La-Y-Pd-Au compound LaYPdAu (F-43m, #216) by r2SCAN -> formation energy -0.8 eV/atom
U2H2Br3Cl (P3m1, #156) by r2SCAN+rVV10 -> formation energy -1.5 eV/atom
BaBiAuSe3 (barium bismuth gold selenide) (P2_1/m, #11) by r2SCAN+rVV10 -> formation energy -0.9 eV/atom
C12H20N14Ni (P-1, #2) by r2SCAN+rVV10 -> formation energy 0.0 eV/atom